First-principles data

Compound  Case  Theory  Remark  Result
MoSSe bilayer sliding from AbA BcB to AbA CaC stacking, lower layer Se-Mo-S and upper layer S-Mo-Se from the bottom  biaxial strain ε = -4%, site order: bottom to top, uppercase = anion  rev-vdW-DF2  not checked against measurements; sensitive to the choice of valence shells  shear DW energy (FK model) 1.053 eV/nm; tensile domain wall energy (Frenkel-Kontorova model) 1.671 eV/nm; tensile domain wall width (Frenkel-Kontorova model) 6.85 nm
hydroxylated anatase TiO2(001), with 4.7 terminal OH per nm²  S atom (bonded to H and C, and to Ti of the surface) of intact adsorbed MeSH, coverage 0.78 per nm²  HSE06 ΔSCF on r2SCAN+rVV10 geometries  its lab check passed, but had no case like this; the real surface's full reconstruction is left out  S 2p3/2 core-level binding energy (CLBE, from the surface's pre-adsorption vacuum level, aligned to one measured peak) 169.31 eV